Simulation summary

[HSE06//r²SCAN+rVV10] initially bare Si(100), with buckled dimers (p(2×2)), after adsorbing 5.1 Cl per nm², reaction 1/2 Cl2(g) → Cl(surface), 1.18 nm² cell (remark: r2SCAN+rVV10 missed its lab check on metals): coverage-averaged reaction energy, 0 → this coverage = -2.67 eV, coverage-averaged reaction energy, 3.4 nm⁻² → this coverage = -2.68 eV
[RPBE//r²SCAN+rVV10] initially bare TiN(100), after adsorbing 5.6 Cl per nm², reaction Cl(g) → Cl(surface), 0.71 nm² cell (remark: not checked against measurements): coverage-averaged reaction energy, 0 → this coverage = -3.28 eV
[r²SCAN+rVV10] O adsorbed on clean Ru(0001), coverage 15.9 nm⁻², reaction O(g) → O(surface), 0.76 nm² surface cell (remark: this method missed its lab check): coverage-averaged reaction energy, 0 → this coverage = -5.28 eV
[RPBE//r²SCAN+rVV10] hydroxylated monoclinic HfO2(-111) (2.3 terminal + 2.3 bridging OH nm⁻²) after adsorbing 6.1 HCl nm⁻², reaction HCl(g) → HCl(surface, split or whole), 1.31 nm² surface cell (remark: not checked against measurements): coverage-averaged reaction energy, 0 → this coverage = -0.62 eV, coverage-averaged reaction energy, 4.6 nm⁻² → this coverage = -0.04 eV
[rev-vdW-DF2//r²SCAN+rVV10] reconstructed, initially clean β-Ga2O3(010) slab with 2 Cl substituted for each of 0.7 O atoms per nm², reaction O(surface) + Cl2(g) → 2 Cl(surface) + 1/2 O2(g), 1.37 nm² surface cell (remark: not checked against measurements; a rebuilt layer, which a real surface needn't reach): coverage-averaged reaction energy, 0 → this coverage = -1.87 eV
[r²SCAN+rVV10] initially bare Mo(110), after adsorbing 1.2 Br per nm², reaction Br(g) → Br(surface), 0.84 nm² cell (remark: this method missed its lab check): coverage-averaged reaction energy, 0 → this coverage = -4.25 eV
[rev-vdW-DF2//r²SCAN+rVV10] HCl-treated Al2O3(0001) (alpha phase, bare before treatment, 5.1 molecules adsorbed per nm²), reaction HCl(g) → HCl(surface, split or whole), 1.37 nm² surface cell (remark: not checked against measurements): coverage-averaged reaction energy, 0 → this coverage = -1.93 eV, coverage-averaged reaction energy, 2.9 nm⁻² → this coverage = -1.81 eV
[rev-vdW-DF2//r²SCAN+rVV10] Cl adsorbed on clean Cu(111), coverage 1.5 nm⁻², reaction 1/2 Cl2(g) → Cl(surface), 0.66 nm² surface cell (remark: r2SCAN+rVV10 missed its lab check): coverage-averaged reaction energy, 0 → this coverage = -1.91 eV
[RPBE//r²SCAN+rVV10] S adsorbed on clean Al(110), coverage 17.8 nm⁻², reaction 1/2 S2(g) → S(surface), 0.90 nm² surface cell (remark: r2SCAN+rVV10 missed its lab check; a rebuilt layer, which a real surface needn't reach): coverage-averaged reaction energy, 0 → this coverage = -2.07 eV, coverage-averaged reaction energy, 13.3 nm⁻² → this coverage = -1.70 eV
[r²SCAN+rVV10] rearranged variant of OH/a-SiO2 after 4.1 F-for-OH substitutions per nm², reaction OH(surface) + 1/2 F2(g) → F(surface) + 1/2 O2(g) + 1/2 H2(g), 1.45 nm² surface cell (remark: not checked against measurements; a rebuilt layer, which a real surface needn't reach; one patch of a glass that a learned potential made): coverage-averaged reaction energy, 0 → this coverage = -0.67 eV
[RPBE//r²SCAN+rVV10] initially bare anatase TiO2(101), after replacing 2.6 O per nm² by 2 Cl each, reaction O(surface) + 2 HCl(g) → 2 Cl(surface) + H2O(g), 1.16 nm² cell (remark: not checked against measurements): coverage-averaged reaction energy, 0 → this coverage = -0.34 eV, coverage-averaged reaction energy, 1.7 nm⁻² → this coverage = -0.31 eV
[r²SCAN+rVV10] hydroxylated wurtzite ZnO(0001) with 5.6 bridging OH per nm², plus 0.9 HCl per nm² adsorbed on it, reaction HCl(g) → HCl(surface, split or whole), 1.08 nm² surface cell (remark: not checked against measurements; a rebuilt layer, which a real surface needn't reach; the polar slab has an unscreened field): coverage-averaged reaction energy, 0 → this coverage = -2.42 eV
[HSE06//r²SCAN+rVV10] initially unpassivated, dimerized germanium (100) in the buckled p(2×2) structure, after adsorbing 3.1 fluorine atoms per nm², reaction 1/2 F2(g) → F(surface), 1.28 nm² surface cell (remark: r2SCAN+rVV10 missed its lab check on metals): coverage-averaged reaction energy, 0 → this coverage = -3.68 eV, coverage-averaged reaction energy, 1.6 nm⁻² → this coverage = -3.64 eV
[rev-vdW-DF2//r²SCAN+rVV10] initially clean a-InGaZnO4 after O → 2 Br exchange at 3.4 O sites per nm², reaction O(surface) + 2 HBr(g) → 2 Br(surface) + H2O(g), 1.16 nm² surface cell (remark: not checked against measurements; a rebuilt layer, which a real surface needn't reach; one patch of a glass that a learned potential made): coverage-averaged reaction energy, 0 → this coverage = -2.53 eV, coverage-averaged reaction energy, 1.7 nm⁻² → this coverage = -2.21 eV
[rev-vdW-DF2//r²SCAN+rVV10] Si0.5Ge0.5(100)-(2×1), with one H on each dimer atom, after adsorbing 3.3 O per nm², reaction H2O(g) → O(surface) + H2(g), 1.23 nm² cell (remark: r2SCAN+rVV10 missed its lab check on metals; a rebuilt layer, which a real surface needn't reach; one random arrangement of the alloy): coverage-averaged reaction energy, 0 → this coverage = -1.23 eV
[HSE06//r²SCAN+rVV10] initially bare β-Si3N4(10-10) surface at an adsorbed Cl coverage of 1.5 nm⁻², reaction 1/2 Cl2(g) → Cl(surface), 1.32 nm² surface cell (remark: not checked against measurements; a rebuilt layer, which a real surface needn't reach): coverage-averaged reaction energy, 0 → this coverage = -3.02 eV
[r²SCAN+rVV10] initially unmodified, bare monoclinic ZrO2(-111) in which 5.3 O per square nanometre have each given way to 2 Br, reaction O(surface) + 2 HBr(g) → 2 Br(surface) + H2O(g), 1.33 nm² surface cell (remark: not checked against measurements; a rebuilt layer, which a real surface needn't reach): coverage-averaged reaction energy, 0 → this coverage = -1.04 eV, coverage-averaged reaction energy, 3.0 nm⁻² → this coverage = 0.13 eV
[RPBE//r²SCAN+rVV10] AlN(10-10), with one OH on each top Al and one H on each top N, after replacing 4.3 OH per nm² by F, reaction OH(surface) + 1/2 F2(g) → F(surface) + 1/2 O2(g) + 1/2 H2(g), 0.93 nm² surface cell (remark: not checked against measurements; the starting surface has a lower form): coverage-averaged reaction energy, 0 → this coverage = -0.87 eV
[r²SCAN+rVV10] initially bare Ag(100), after adsorbing 18.1 Cl per nm², reaction Cl(g) → Cl(surface), 1.33 nm² cell (remark: this method missed its lab check; a rebuilt layer, which a real surface needn't reach): coverage-averaged reaction energy, 0 → this coverage = -2.82 eV
[r²SCAN+rVV10] initially bare InP(110), after adsorbing 2.7 F per nm², reaction 1/2 F2(g) → F(surface), 1.47 nm² cell (remark: this method missed its lab check on metals; a rebuilt layer, which a real surface needn't reach): coverage-averaged reaction energy, 0 → this coverage = -3.45 eV, coverage-averaged reaction energy, 1.4 nm⁻² → this coverage = -3.79 eV